Computed values

When KBrF2 (No. 194) (on the lattice of RbBrF2) is calculated with PBEsol, the lowest zone-center optical phonon frequency (negative if imaginary) is 17.69 cm^-1, the average electronic part of the relative permittivity is 2.080, the directionally averaged long-wavelength refractive index is 1.442 and the birefringence Δn (n_e − n_o) is 0.206.
When CrCu2Br6 (No. 148) (on the lattice of Cu2MoBr6) is calculated with PBEsol+DMFT (remark: doubtful: differences from other cells or methods may come from unequal k-meshes, smearings or other settings), the largest lasting magnetic moment of any d shell in the paramagnetic regime is 2.340 μB and the largest instantaneous d-shell magnetic moment is 2.651 μB.
When AuKRbAs (No. 11) is calculated with r2SCAN+D3(BJ)-ATM (remark: doubtful), the average electronic part of the relative permittivity is 6.334 and the directionally averaged long-wavelength refractive index is 2.517.
We ran PBEsol on HSE06 bands with spin–orbit coupling on aluminum monotelluride (No. 160) and found that its μ_n (directional avg., T = 300 K) is 157.8 cm2/V·s, its mobility of electrons within the basal plane at T = 300 K is 168.1 cm2/V·s, its electron mobility parallel to c at 300 K is 137.3 cm2/V·s, its isotropically averaged hole mobility (T = 300 K) is 182.0 cm2/V·s, its hole mobility within the (001) plane at 300 K is 84.15 cm2/V·s and its μ_h (∥ c, 300 K) is 377.7 cm2/V·s.
We ran r2SCAN on rammelsbergite (NiAs2) (Pnnm) and found that its density of states within about 0.2 eV of the Fermi energy is 0.349 states/eV per atom and its directionally averaged bare plasma frequency is 4.032 eV.
When W3TaHf4Si4 (No. 121) (-0.75% biaxial strain in the (001) plane) is calculated with r2SCAN, the density of states within about 0.4 eV of the Fermi energy is 0.436 states/eV per atom, the total energy per atom referenced to zero strain is 2.458 meV/atom and the average in-plane stress (σ_xx + σ_yy)/2 (tensile > 0) is -3.226 GPa.
We ran PET-OMat-S (machine-learned potential) on SrAuAg (P-6m2) (remark: without LO-TO splitting) and found that its highest-frequency Γ mode without LO–TO splitting is 136 cm^-1.
When Zr2TiPd3Zn6 (Imm2) is calculated with AM05 (remark: doubtful: it includes the strain energy of another functional's geometry), the formation energy is -0.5 eV per atom.